Compound, Symmetry, Theory, Result
cubic Ti2TaSn, Fm-3m, r²SCAN, highest magnetic moment on any atom 0.64 μ_B; spontaneous magnetization 0.00 T; Fermi-level spin polarization magnitude 0.00 %; energy change from FM to the most stable non-FM ordering -7 meV per magnetic atom
orthorhombic AgCd2AlS4, Pmn2_1, r²SCAN+rVV10, crystal density 4.41 g/cm3; decomposition energy (negative if stable) -2 meV/atom; atomisation energy per atom 3.58 eV atom⁻¹